Relaxed structures from a DFT study of an adlayer of Cp on Rh(100)

They can include metastable forms and reference structures, such as a clean host or a free molecule. Learned potentials proposed many of the starting structures, and made any amorphous part.

A slab (C25H25Rh125), relaxed in rev-vdW-DF2 with the first 75 atoms held:
175
Lattice="13.4753 0 0 0 13.4753 0 0 0 25" pbc="T T F"
Rh 0 0 6
Rh 2.695 0 6
Rh 5.39 0 6
Rh 8.085 0 6
Rh 10.78 0 6
Rh 0 2.695 6
Rh 2.695 2.695 6
Rh 5.39 2.695 6
Rh 8.085 2.695 6
Rh 10.78 2.695 6
Rh 0 5.39 6
Rh 2.695 5.39 6
Rh 5.39 5.39 6
Rh 8.085 5.39 6
Rh 10.78 5.39 6
Rh 0 8.085 6
Rh 2.695 8.085 6
Rh 5.39 8.085 6
Rh 8.085 8.085 6
Rh 10.78 8.085 6
Rh 0 10.78 6
Rh 2.695 10.78 6
Rh 5.39 10.78 6
Rh 8.085 10.78 6
Rh 10.78 10.78 6
Rh 1.348 1.348 7.906
Rh 4.043 1.348 7.906
Rh 6.738 1.348 7.906
Rh 9.433 1.348 7.906
Rh 12.128 1.348 7.906
Rh 1.348 4.043 7.906
Rh 4.043 4.043 7.906
Rh 6.738 4.043 7.906
Rh 9.433 4.043 7.906
Rh 12.128 4.043 7.906
Rh 1.348 6.738 7.906
Rh 4.043 6.738 7.906
Rh 6.738 6.738 7.906
Rh 9.433 6.738 7.906
Rh 12.128 6.738 7.906
Rh 1.348 9.433 7.906
Rh 4.043 9.433 7.906
Rh 6.738 9.433 7.906
Rh 9.433 9.433 7.906
Rh 12.128 9.433 7.906
Rh 1.348 12.128 7.906
Rh 4.043 12.128 7.906
Rh 6.738 12.128 7.906
Rh 9.433 12.128 7.906
Rh 12.128 12.128 7.906
Rh 0 0 9.811
Rh 2.695 0 9.811
Rh 5.39 0 9.811
Rh 8.085 0 9.811
Rh 10.78 0 9.811
Rh 0 2.695 9.811
Rh 2.695 2.695 9.811
Rh 5.39 2.695 9.811
Rh 8.085 2.695 9.811
Rh 10.78 2.695 9.811
Rh 0 5.39 9.811
Rh 2.695 5.39 9.811
Rh 5.39 5.39 9.811
Rh 8.085 5.39 9.811
Rh 10.78 5.39 9.811
Rh 0 8.085 9.811
Rh 2.695 8.085 9.811
Rh 5.39 8.085 9.811
Rh 8.085 8.085 9.811
Rh 10.78 8.085 9.811
Rh 0 10.78 9.811
Rh 2.695 10.78 9.811
Rh 5.39 10.78 9.811
Rh 8.085 10.78 9.811
Rh 10.78 10.78 9.811
Rh 1.359 1.343 11.741
Rh 6.727 1.338 11.745
Rh 12.13 1.349 11.73
Rh 9.423 1.354 11.707
Rh 1.356 4.037 11.711
Rh 9.423 4.042 11.742
Rh 12.125 4.037 11.731
Rh 4.053 4.054 11.75
Rh 1.353 6.737 11.737
Rh 4.048 6.726 11.736
Rh 6.736 6.728 11.708
Rh 9.43 6.733 11.737
Rh 12.136 6.739 11.729
Rh 1.341 9.439 11.739
Rh 4.042 9.43 11.73
Rh 6.734 9.434 11.726
Rh 9.437 9.431 11.729
Rh 12.134 9.44 11.707
Rh 4.039 12.136 11.71
Rh 6.734 12.138 11.732
Rh 9.432 12.13 11.734
Rh 12.123 12.122 11.739
Rh 4.027 1.357 11.75
Rh 6.754 4.032 11.751
Rh 1.337 12.117 11.752
Rh 13.466 0.004 13.542
Rh 5.391 2.695 13.536
Rh 10.791 5.396 13.541
Rh 2.697 8.089 13.542
Rh 8.084 10.774 13.534
Rh 5.39 0.007 13.644
Rh 10.774 0.04 13.588
Rh 0.015 2.697 13.587
Rh 10.767 2.691 13.587
Rh 0 5.355 13.588
Rh 2.669 5.411 13.603
Rh 8.111 5.419 13.612
Rh 5.395 8.07 13.582
Rh 8.052 8.089 13.584
Rh 10.81 8.092 13.583
Rh 13.466 8.094 13.591
Rh 2.738 10.771 13.595
Rh 5.394 10.8 13.577
Rh 10.762 10.755 13.594
Rh 2.673 13.446 13.62
Rh 8.113 13.456 13.592
Rh 2.706 2.699 13.662
Rh 8.071 2.687 13.668
Rh 5.396 5.385 13.652
Rh 13.474 10.794 13.666
C 8.79 0.299 15.595
C 10.235 0.62 15.566
C 10.356 2.098 15.593
C 0.438 3.28 15.591
C 0.517 4.76 15.569
C 1.952 5.122 15.604
C 7.864 6.192 15.611
C 5.972 7.641 15.588
C 7.455 7.611 15.572
C 12.839 8.482 15.598
C 11.364 8.626 15.571
C 11.064 10.076 15.599
C 3.386 11.249 15.572
C 4.869 11.258 15.582
C 2.937 12.657 15.616
C 4.123 0.023 15.663
C 8.057 1.564 15.669
C 9 2.649 15.673
C 1.811 2.767 15.667
C 2.72 3.882 15.668
C 6.656 5.381 15.664
C 5.505 6.249 15.657
C 13.41 9.831 15.672
C 12.338 10.789 15.666
C 5.298 12.663 15.652
H 4.122 1.055 16.011
H 7.033 1.641 16.035
H 3.749 3.833 16.024
H 6.634 4.351 16.016
H 12.432 11.81 16.034
H 2.034 1.798 16.114
H 8.805 3.629 16.106
H 13.264 5.34 16.149
H 8.797 5.892 16.097
H 2.28 6.038 16.105
H 4.553 5.988 16.12
H 13.303 7.655 16.145
H 10.743 7.927 16.146
H 8.016 8.364 16.141
H 0.917 10.021 16.098
H 10.17 10.452 16.109
H 1.998 12.933 16.105
H 8.439 12.873 16.111
H 6.238 12.951 16.121
H 10.934 0.017 16.161
H 11.165 2.573 16.155
H 13.122 2.781 16.159
H 5.443 8.416 16.152
H 2.868 10.483 16.163
H 5.418 10.5 16.151

A slab (C30H30Rh125), relaxed in rev-vdW-DF2 with the first 75 atoms held:
185
Lattice="13.4753 0 0 0 13.4753 0 0 0 25" pbc="T T F"
Rh 0 0 6
Rh 2.695 0 6
Rh 5.39 0 6
Rh 8.085 0 6
Rh 10.78 0 6
Rh 0 2.695 6
Rh 2.695 2.695 6
Rh 5.39 2.695 6
Rh 8.085 2.695 6
Rh 10.78 2.695 6
Rh 0 5.39 6
Rh 2.695 5.39 6
Rh 5.39 5.39 6
Rh 8.085 5.39 6
Rh 10.78 5.39 6
Rh 0 8.085 6
Rh 2.695 8.085 6
Rh 5.39 8.085 6
Rh 8.085 8.085 6
Rh 10.78 8.085 6
Rh 0 10.78 6
Rh 2.695 10.78 6
Rh 5.39 10.78 6
Rh 8.085 10.78 6
Rh 10.78 10.78 6
Rh 1.348 1.348 7.906
Rh 4.043 1.348 7.906
Rh 6.738 1.348 7.906
Rh 9.433 1.348 7.906
Rh 12.128 1.348 7.906
Rh 1.348 4.043 7.906
Rh 4.043 4.043 7.906
Rh 6.738 4.043 7.906
Rh 9.433 4.043 7.906
Rh 12.128 4.043 7.906
Rh 1.348 6.738 7.906
Rh 4.043 6.738 7.906
Rh 6.738 6.738 7.906
Rh 9.433 6.738 7.906
Rh 12.128 6.738 7.906
Rh 1.348 9.433 7.906
Rh 4.043 9.433 7.906
Rh 6.738 9.433 7.906
Rh 9.433 9.433 7.906
Rh 12.128 9.433 7.906
Rh 1.348 12.128 7.906
Rh 4.043 12.128 7.906
Rh 6.738 12.128 7.906
Rh 9.433 12.128 7.906
Rh 12.128 12.128 7.906
Rh 0 0 9.811
Rh 2.695 0 9.811
Rh 5.39 0 9.811
Rh 8.085 0 9.811
Rh 10.78 0 9.811
Rh 0 2.695 9.811
Rh 2.695 2.695 9.811
Rh 5.39 2.695 9.811
Rh 8.085 2.695 9.811
Rh 10.78 2.695 9.811
Rh 0 5.39 9.811
Rh 2.695 5.39 9.811
Rh 5.39 5.39 9.811
Rh 8.085 5.39 9.811
Rh 10.78 5.39 9.811
Rh 0 8.085 9.811
Rh 2.695 8.085 9.811
Rh 5.39 8.085 9.811
Rh 8.085 8.085 9.811
Rh 10.78 8.085 9.811
Rh 0 10.78 9.811
Rh 2.695 10.78 9.811
Rh 5.39 10.78 9.811
Rh 8.085 10.78 9.811
Rh 10.78 10.78 9.811
Rh 1.365 1.344 11.698
Rh 4.069 1.309 11.746
Rh 9.418 1.347 11.727
Rh 12.132 1.372 11.719
Rh 1.361 4.036 11.731
Rh 4.059 4.007 11.728
Rh 6.754 4.029 11.73
Rh 9.429 4.069 11.725
Rh 12.162 4.078 11.73
Rh 4.043 6.722 11.726
Rh 6.742 6.725 11.692
Rh 1.328 6.76 11.734
Rh 9.441 6.756 11.719
Rh 12.152 6.771 11.746
Rh 4.018 9.396 11.735
Rh 6.728 9.436 11.728
Rh 12.133 9.437 11.739
Rh 9.416 9.451 11.735
Rh 1.334 12.118 11.727
Rh 4.038 12.11 11.73
Rh 6.735 12.144 11.732
Rh 12.109 12.14 11.738
Rh 6.753 1.335 11.756
Rh 1.315 9.41 11.754
Rh 9.41 12.138 11.751
Rh 5.408 2.668 13.544
Rh 10.827 2.773 13.544
Rh 2.717 5.368 13.515
Rh 10.807 5.434 13.515
Rh 2.651 10.756 13.52
Rh 0.018 0.021 13.563
Rh 10.809 0.089 13.585
Rh 0.043 2.665 13.588
Rh 2.724 2.673 13.611
Rh 8.095 2.709 13.617
Rh 0.02 5.383 13.63
Rh 5.414 5.362 13.582
Rh 8.128 5.408 13.631
Rh 5.43 8.016 13.586
Rh 2.721 8.065 13.645
Rh 8.071 8.074 13.559
Rh 10.777 8.125 13.577
Rh 5.29 10.708 13.594
Rh 8.009 10.812 13.613
Rh 10.705 10.846 13.637
Rh 13.415 10.804 13.602
Rh 2.685 13.424 13.599
Rh 8.147 0.037 13.725
Rh 5.36 13.431 13.692
Rh 13.428 8.149 13.919
C 10.577 0.991 15.538
C 6.112 7.432 15.539
C 7.355 11.738 15.514
C 1.964 0.068 15.609
C 0.551 0.49 15.56
C 9.125 0.715 15.585
C 2.781 1.264 15.622
C 0.535 1.976 15.559
C 8.431 2.021 15.63
C 1.934 2.424 15.606
C 10.744 2.451 15.595
C 9.434 3.047 15.621
C 1.021 5.446 15.566
C 2.48 5.637 15.553
C 5.82 5.981 15.582
C 8.165 6.23 15.645
C 2.735 7.081 15.594
C 7.596 7.578 15.56
C 11.084 8.733 15.58
C 12.524 9.086 15.647
C 10.355 9.998 15.646
C 6.423 10.622 15.564
C 12.651 10.564 15.582
C 5.067 11.108 15.649
C 6.515 12.969 15.572
C 7.092 5.278 15.652
C 0.399 6.75 15.668
C 1.467 7.763 15.68
C 11.282 11.091 15.675
C 5.131 12.568 15.666
H 3.817 1.328 15.939
H 9.281 4.073 15.929
H 6.718 9.648 15.92
H 7.155 4.257 16.017
H 9.322 10.057 15.976
H 6.833 0.366 16.132
H 11.265 0.383 16.133
H 7.464 2.151 16.123
H 11.58 2.95 16.081
H 2.226 3.325 16.138
H 0.564 4.583 16.052
H 3.15 4.941 16.064
H 9.162 6.06 16.057
H 3.628 7.487 16.063
H 4.246 10.541 16.096
H 8.261 11.694 16.123
H 11.043 12.067 16.088
H 2.26 12.599 16.074
H 13.282 2.487 16.194
H 4.968 5.606 16.152
H 12.943 6.825 16.223
H 10.725 7.867 16.155
H 5.514 8.101 16.17
H 8.067 8.368 16.155
H 1.407 8.725 16.182
H 13.452 11.042 16.165
H 4.404 13.14 16.233
H 13.288 13.417 16.156
H 8.825 13.408 16.283
H 13.046 8.66 16.505

A slab (C30H30Rh125), relaxed in rev-vdW-DF2 with the first 75 atoms held:
185
Lattice="13.4753 0 0 0 13.4753 0 0 0 25" pbc="T T F"
Rh 0 0 6
Rh 2.695 0 6
Rh 5.39 0 6
Rh 8.085 0 6
Rh 10.78 0 6
Rh 0 2.695 6
Rh 2.695 2.695 6
Rh 5.39 2.695 6
Rh 8.085 2.695 6
Rh 10.78 2.695 6
Rh 0 5.39 6
Rh 2.695 5.39 6
Rh 5.39 5.39 6
Rh 8.085 5.39 6
Rh 10.78 5.39 6
Rh 0 8.085 6
Rh 2.695 8.085 6
Rh 5.39 8.085 6
Rh 8.085 8.085 6
Rh 10.78 8.085 6
Rh 0 10.78 6
Rh 2.695 10.78 6
Rh 5.39 10.78 6
Rh 8.085 10.78 6
Rh 10.78 10.78 6
Rh 1.348 1.348 7.906
Rh 4.043 1.348 7.906
Rh 6.738 1.348 7.906
Rh 9.433 1.348 7.906
Rh 12.128 1.348 7.906
Rh 1.348 4.043 7.906
Rh 4.043 4.043 7.906
Rh 6.738 4.043 7.906
Rh 9.433 4.043 7.906
Rh 12.128 4.043 7.906
Rh 1.348 6.738 7.906
Rh 4.043 6.738 7.906
Rh 6.738 6.738 7.906
Rh 9.433 6.738 7.906
Rh 12.128 6.738 7.906
Rh 1.348 9.433 7.906
Rh 4.043 9.433 7.906
Rh 6.738 9.433 7.906
Rh 9.433 9.433 7.906
Rh 12.128 9.433 7.906
Rh 1.348 12.128 7.906
Rh 4.043 12.128 7.906
Rh 6.738 12.128 7.906
Rh 9.433 12.128 7.906
Rh 12.128 12.128 7.906
Rh 0 0 9.811
Rh 2.695 0 9.811
Rh 5.39 0 9.811
Rh 8.085 0 9.811
Rh 10.78 0 9.811
Rh 0 2.695 9.811
Rh 2.695 2.695 9.811
Rh 5.39 2.695 9.811
Rh 8.085 2.695 9.811
Rh 10.78 2.695 9.811
Rh 0 5.39 9.811
Rh 2.695 5.39 9.811
Rh 5.39 5.39 9.811
Rh 8.085 5.39 9.811
Rh 10.78 5.39 9.811
Rh 0 8.085 9.811
Rh 2.695 8.085 9.811
Rh 5.39 8.085 9.811
Rh 8.085 8.085 9.811
Rh 10.78 8.085 9.811
Rh 0 10.78 9.811
Rh 2.695 10.78 9.811
Rh 5.39 10.78 9.811
Rh 8.085 10.78 9.811
Rh 10.78 10.78 9.811
Rh 1.365 1.345 11.698
Rh 4.068 1.309 11.746
Rh 9.417 1.349 11.726
Rh 12.133 1.372 11.718
Rh 1.36 4.036 11.731
Rh 4.058 4.005 11.73
Rh 6.755 4.028 11.731
Rh 9.429 4.07 11.725
Rh 12.162 4.078 11.729
Rh 4.043 6.722 11.726
Rh 6.742 6.725 11.693
Rh 1.328 6.76 11.734
Rh 9.44 6.757 11.72
Rh 12.152 6.772 11.746
Rh 4.019 9.397 11.736
Rh 6.728 9.437 11.73
Rh 9.416 9.449 11.735
Rh 12.133 9.437 11.739
Rh 1.334 12.117 11.727
Rh 4.039 12.109 11.73
Rh 6.734 12.143 11.732
Rh 12.108 12.14 11.737
Rh 6.752 1.336 11.755
Rh 1.315 9.41 11.755
Rh 9.409 12.137 11.75
Rh 5.408 2.667 13.544
Rh 10.826 2.772 13.541
Rh 2.715 5.368 13.515
Rh 10.806 5.433 13.516
Rh 2.649 10.756 13.521
Rh 0.018 0.021 13.562
Rh 10.808 0.087 13.582
Rh 0.041 2.666 13.587
Rh 2.724 2.673 13.616
Rh 8.097 2.712 13.622
Rh 0.02 5.385 13.628
Rh 5.413 5.361 13.58
Rh 8.127 5.409 13.632
Rh 5.429 8.015 13.586
Rh 2.72 8.065 13.643
Rh 8.069 8.075 13.561
Rh 10.778 8.125 13.578
Rh 5.289 10.705 13.605
Rh 8.005 10.818 13.614
Rh 10.704 10.845 13.635
Rh 13.414 10.806 13.603
Rh 2.683 13.425 13.595
Rh 8.145 0.038 13.713
Rh 5.36 13.431 13.693
Rh 13.428 8.15 13.926
C 10.578 0.99 15.535
C 6.1 7.422 15.538
C 7.325 11.705 15.514
C 1.972 0.082 15.604
C 0.554 0.489 15.559
C 9.131 0.697 15.581
C 2.776 1.289 15.621
C 0.521 1.974 15.56
C 8.422 1.995 15.633
C 1.915 2.436 15.611
C 10.729 2.452 15.591
C 9.412 3.033 15.622
C 1.009 5.454 15.566
C 2.469 5.64 15.551
C 5.815 5.97 15.581
C 8.159 6.231 15.647
C 2.728 7.084 15.594
C 7.583 7.577 15.561
C 11.084 8.734 15.581
C 12.523 9.094 15.649
C 10.35 9.995 15.645
C 6.364 10.611 15.58
C 12.644 10.571 15.581
C 6.513 12.955 15.567
C 7.09 5.274 15.652
C 0.392 6.761 15.674
C 1.463 7.769 15.686
C 5.022 11.13 15.658
C 11.272 11.093 15.674
C 5.12 12.588 15.668
H 3.811 1.363 15.94
H 9.25 4.055 15.939
H 6.64 9.633 15.937
H 7.156 4.252 16.017
H 9.316 10.05 15.971
H 6.851 0.343 16.128
H 11.275 0.388 16.125
H 7.452 2.115 16.12
H 11.559 2.96 16.08
H 2.195 3.342 16.138
H 0.549 4.594 16.055
H 3.137 4.944 16.063
H 9.157 6.064 16.059
H 3.624 7.486 16.063
H 4.182 10.584 16.096
H 8.226 11.651 16.133
H 11.028 12.068 16.087
H 2.278 12.618 16.075
H 13.259 2.476 16.191
H 4.964 5.591 16.15
H 12.937 6.837 16.232
H 10.728 7.867 16.155
H 5.497 8.086 16.171
H 8.047 8.372 16.155
H 1.407 8.732 16.187
H 13.442 11.053 16.165
H 4.411 13.181 16.238
H 13.298 13.406 16.154
H 8.836 13.374 16.263
H 13.045 8.673 16.51

A slab (C30H30Rh125), relaxed in rev-vdW-DF2 with the first 75 atoms held:
185
Lattice="13.4753 0 0 0 13.4753 0 0 0 25" pbc="T T F"
Rh 0 0 6
Rh 2.695 0 6
Rh 5.39 0 6
Rh 8.085 0 6
Rh 10.78 0 6
Rh 0 2.695 6
Rh 2.695 2.695 6
Rh 5.39 2.695 6
Rh 8.085 2.695 6
Rh 10.78 2.695 6
Rh 0 5.39 6
Rh 2.695 5.39 6
Rh 5.39 5.39 6
Rh 8.085 5.39 6
Rh 10.78 5.39 6
Rh 0 8.085 6
Rh 2.695 8.085 6
Rh 5.39 8.085 6
Rh 8.085 8.085 6
Rh 10.78 8.085 6
Rh 0 10.78 6
Rh 2.695 10.78 6
Rh 5.39 10.78 6
Rh 8.085 10.78 6
Rh 10.78 10.78 6
Rh 1.348 1.348 7.906
Rh 4.043 1.348 7.906
Rh 6.738 1.348 7.906
Rh 9.433 1.348 7.906
Rh 12.128 1.348 7.906
Rh 1.348 4.043 7.906
Rh 4.043 4.043 7.906
Rh 6.738 4.043 7.906
Rh 9.433 4.043 7.906
Rh 12.128 4.043 7.906
Rh 1.348 6.738 7.906
Rh 4.043 6.738 7.906
Rh 6.738 6.738 7.906
Rh 9.433 6.738 7.906
Rh 12.128 6.738 7.906
Rh 1.348 9.433 7.906
Rh 4.043 9.433 7.906
Rh 6.738 9.433 7.906
Rh 9.433 9.433 7.906
Rh 12.128 9.433 7.906
Rh 1.348 12.128 7.906
Rh 4.043 12.128 7.906
Rh 6.738 12.128 7.906
Rh 9.433 12.128 7.906
Rh 12.128 12.128 7.906
Rh 0 0 9.811
Rh 2.695 0 9.811
Rh 5.39 0 9.811
Rh 8.085 0 9.811
Rh 10.78 0 9.811
Rh 0 2.695 9.811
Rh 2.695 2.695 9.811
Rh 5.39 2.695 9.811
Rh 8.085 2.695 9.811
Rh 10.78 2.695 9.811
Rh 0 5.39 9.811
Rh 2.695 5.39 9.811
Rh 5.39 5.39 9.811
Rh 8.085 5.39 9.811
Rh 10.78 5.39 9.811
Rh 0 8.085 9.811
Rh 2.695 8.085 9.811
Rh 5.39 8.085 9.811
Rh 8.085 8.085 9.811
Rh 10.78 8.085 9.811
Rh 0 10.78 9.811
Rh 2.695 10.78 9.811
Rh 5.39 10.78 9.811
Rh 8.085 10.78 9.811
Rh 10.78 10.78 9.811
Rh 1.365 1.345 11.698
Rh 4.068 1.309 11.746
Rh 9.417 1.349 11.726
Rh 12.133 1.372 11.718
Rh 1.36 4.036 11.731
Rh 4.057 4.005 11.73
Rh 6.755 4.028 11.732
Rh 9.429 4.07 11.725
Rh 12.162 4.078 11.729
Rh 4.043 6.722 11.726
Rh 6.742 6.725 11.693
Rh 1.327 6.76 11.733
Rh 9.44 6.757 11.72
Rh 12.151 6.772 11.746
Rh 4.019 9.397 11.736
Rh 6.729 9.438 11.73
Rh 9.416 9.449 11.735
Rh 12.133 9.437 11.739
Rh 1.334 12.117 11.726
Rh 4.039 12.109 11.729
Rh 6.734 12.143 11.732
Rh 12.108 12.14 11.737
Rh 6.752 1.336 11.755
Rh 1.315 9.41 11.755
Rh 9.409 12.136 11.75
Rh 5.408 2.667 13.544
Rh 10.826 2.772 13.54
Rh 2.714 5.369 13.514
Rh 10.806 5.433 13.516
Rh 2.649 10.756 13.521
Rh 0.018 0.021 13.561
Rh 10.808 0.087 13.582
Rh 0.04 2.666 13.588
Rh 2.725 2.673 13.618
Rh 8.097 2.712 13.623
Rh 0.02 5.385 13.627
Rh 5.412 5.361 13.579
Rh 8.127 5.409 13.633
Rh 5.429 8.015 13.585
Rh 2.719 8.065 13.643
Rh 8.069 8.075 13.562
Rh 10.778 8.125 13.578
Rh 5.288 10.704 13.608
Rh 8.004 10.819 13.615
Rh 10.704 10.844 13.634
Rh 13.414 10.806 13.603
Rh 2.683 13.425 13.592
Rh 8.144 0.038 13.711
Rh 5.36 13.432 13.691
Rh 13.428 8.15 13.927
C 10.581 0.99 15.535
C 6.096 7.418 15.538
C 7.318 11.693 15.516
C 1.979 0.087 15.602
C 0.559 0.486 15.557
C 9.135 0.692 15.579
C 2.776 1.3 15.621
C 0.517 1.971 15.561
C 8.422 1.988 15.633
C 1.907 2.442 15.613
C 10.728 2.453 15.59
C 9.408 3.03 15.623
C 1.006 5.457 15.566
C 2.466 5.641 15.551
C 5.814 5.966 15.581
C 8.158 6.233 15.648
C 2.728 7.084 15.595
C 7.578 7.577 15.561
C 11.085 8.734 15.581
C 12.524 9.096 15.649
C 10.35 9.994 15.645
C 6.345 10.61 15.586
C 12.642 10.574 15.581
C 6.518 12.951 15.565
C 7.091 5.273 15.653
C 0.392 6.765 15.676
C 1.464 7.772 15.688
C 5.009 11.142 15.66
C 11.27 11.093 15.674
C 5.121 12.6 15.666
H 3.81 1.379 15.939
H 9.244 4.051 15.941
H 6.611 9.629 15.944
H 7.159 4.252 16.018
H 9.315 10.046 15.97
H 6.863 0.335 16.128
H 11.281 0.391 16.123
H 7.451 2.106 16.119
H 11.555 2.963 16.079
H 2.183 3.35 16.138
H 0.545 4.598 16.055
H 3.134 4.944 16.063
H 4.964 5.585 16.149
H 9.156 6.068 16.059
H 3.624 7.485 16.063
H 4.162 10.605 16.096
H 8.218 11.634 16.135
H 11.024 12.067 16.087
H 2.29 12.628 16.076
H 13.252 2.469 16.191
H 12.937 6.842 16.234
H 10.731 7.866 16.155
H 5.49 8.079 16.171
H 8.039 8.375 16.155
H 1.41 8.735 16.188
H 13.44 11.057 16.164
H 4.421 13.201 16.239
H 13.307 13.399 16.154
H 8.843 13.365 16.258
H 13.047 8.677 16.511

A slab (C30H30Rh125), relaxed in rev-vdW-DF2 with the first 75 atoms held:
185
Lattice="13.4753 0 0 0 13.4753 0 0 0 25" pbc="T T F"
Rh 0 0 6
Rh 2.695 0 6
Rh 5.39 0 6
Rh 8.085 0 6
Rh 10.78 0 6
Rh 0 2.695 6
Rh 2.695 2.695 6
Rh 5.39 2.695 6
Rh 8.085 2.695 6
Rh 10.78 2.695 6
Rh 0 5.39 6
Rh 2.695 5.39 6
Rh 5.39 5.39 6
Rh 8.085 5.39 6
Rh 10.78 5.39 6
Rh 0 8.085 6
Rh 2.695 8.085 6
Rh 5.39 8.085 6
Rh 8.085 8.085 6
Rh 10.78 8.085 6
Rh 0 10.78 6
Rh 2.695 10.78 6
Rh 5.39 10.78 6
Rh 8.085 10.78 6
Rh 10.78 10.78 6
Rh 1.348 1.348 7.906
Rh 4.043 1.348 7.906
Rh 6.738 1.348 7.906
Rh 9.433 1.348 7.906
Rh 12.128 1.348 7.906
Rh 1.348 4.043 7.906
Rh 4.043 4.043 7.906
Rh 6.738 4.043 7.906
Rh 9.433 4.043 7.906
Rh 12.128 4.043 7.906
Rh 1.348 6.738 7.906
Rh 4.043 6.738 7.906
Rh 6.738 6.738 7.906
Rh 9.433 6.738 7.906
Rh 12.128 6.738 7.906
Rh 1.348 9.433 7.906
Rh 4.043 9.433 7.906
Rh 6.738 9.433 7.906
Rh 9.433 9.433 7.906
Rh 12.128 9.433 7.906
Rh 1.348 12.128 7.906
Rh 4.043 12.128 7.906
Rh 6.738 12.128 7.906
Rh 9.433 12.128 7.906
Rh 12.128 12.128 7.906
Rh 0 0 9.811
Rh 2.695 0 9.811
Rh 5.39 0 9.811
Rh 8.085 0 9.811
Rh 10.78 0 9.811
Rh 0 2.695 9.811
Rh 2.695 2.695 9.811
Rh 5.39 2.695 9.811
Rh 8.085 2.695 9.811
Rh 10.78 2.695 9.811
Rh 0 5.39 9.811
Rh 2.695 5.39 9.811
Rh 5.39 5.39 9.811
Rh 8.085 5.39 9.811
Rh 10.78 5.39 9.811
Rh 0 8.085 9.811
Rh 2.695 8.085 9.811
Rh 5.39 8.085 9.811
Rh 8.085 8.085 9.811
Rh 10.78 8.085 9.811
Rh 0 10.78 9.811
Rh 2.695 10.78 9.811
Rh 5.39 10.78 9.811
Rh 8.085 10.78 9.811
Rh 10.78 10.78 9.811
Rh 1.371 1.345 11.742
Rh 6.725 1.321 11.747
Rh 9.425 1.343 11.714
Rh 12.137 1.348 11.715
Rh 6.714 4.041 11.742
Rh 9.425 4.046 11.714
Rh 12.139 4.048 11.714
Rh 1.365 4.069 11.748
Rh 1.342 6.745 11.727
Rh 4.062 6.705 11.73
Rh 6.716 6.704 11.747
Rh 9.422 6.732 11.724
Rh 12.121 6.755 11.7
Rh 4.042 9.431 11.718
Rh 6.733 9.399 11.725
Rh 9.444 9.415 11.732
Rh 1.349 9.465 11.729
Rh 12.117 9.454 11.735
Rh 6.739 12.119 11.725
Rh 9.441 12.112 11.7
Rh 12.138 12.137 11.727
Rh 1.368 12.159 11.749
Rh 4.022 12.158 11.73
Rh 4.037 1.339 11.772
Rh 4.053 4.051 11.774
Rh 10.783 2.696 13.497
Rh 2.679 8.095 13.511
Rh 8.062 8.061 13.534
Rh 0.021 10.805 13.537
Rh 5.408 10.765 13.513
Rh 13.464 0.044 13.587
Rh 8.133 2.637 13.619
Rh 2.667 2.706 13.591
Rh 5.431 2.671 13.598
Rh 13.436 2.753 13.618
Rh 2.664 5.421 13.644
Rh 8.085 5.354 13.58
Rh 10.786 5.399 13.559
Rh 13.424 5.455 13.598
Rh 5.369 8.072 13.605
Rh 10.733 8.084 13.636
Rh 13.454 8.113 13.58
Rh 2.713 10.784 13.606
Rh 8.108 10.75 13.568
Rh 5.42 13.441 13.641
Rh 8.129 13.405 13.595
Rh 10.767 13.474 13.564
Rh 10.824 10.783 13.65
Rh 2.632 0.042 13.945
Rh 5.442 5.332 13.957
C 12.707 6.025 15.543
C 2.908 7.76 15.54
C 4.37 7.941 15.541
C 3.749 10.885 15.538
C 5.202 11.105 15.545
C 8.797 12.785 15.535
C 0.207 0.747 15.578
C 13.102 2.096 15.646
C 1.983 2.381 15.576
C 6.179 2.935 15.576
C 0.693 3.057 15.642
C 8.505 3.398 15.635
C 7.83 4.698 15.578
C 11.226 5.907 15.562
C 2.647 6.315 15.611
C 10.688 7.275 15.65
C 13.042 7.463 15.57
C 11.793 8.196 15.645
C 8.553 11.327 15.562
C 5.422 12.558 15.61
C 10.268 12.998 15.565
C 1.68 0.934 15.658
C 7.521 2.358 15.654
C 6.374 4.402 15.66
C 3.915 5.634 15.72
C 4.982 6.638 15.693
C 9.85 10.677 15.657
C 10.889 11.668 15.661
C 3.095 12.166 15.674
C 4.132 13.202 15.707
H 12.087 2.3 15.995
H 9.541 3.268 15.955
H 0.614 4.071 15.999
H 11.776 9.216 16.011
H 3.312 10.03 16.043
H 10.675 0.365 16.138
H 7.698 1.371 16.052
H 10.766 5.102 16.148
H 1.749 5.925 16.089
H 9.699 7.489 16.063
H 0.428 7.815 16.14
H 2.253 8.465 16.061
H 4.827 8.78 16.059
H 9.931 9.673 16.056
H 5.871 10.415 16.065
H 7.718 10.928 16.142
H 11.896 11.515 16.055
H 6.299 12.976 16.101
H 4.038 0.686 16.209
H 5.376 2.484 16.176
H 2.82 2.772 16.173
H 3.983 4.665 16.208
H 8.225 5.545 16.157
H 2.168 12.183 16.24
H 8.208 13.367 16.247
H 13.229 13.411 16.164
H 13.238 5.388 16.254
H 5.896 6.598 16.28
H 2.125 0.462 16.536
H 5.889 4.824 16.543
